First-principles data

crystal & space group & functional & bulk modulus [GPa] \\
\hline
PtCu2Al & R-3m & PET-OMat-S (machine-learned potential) & 154 \\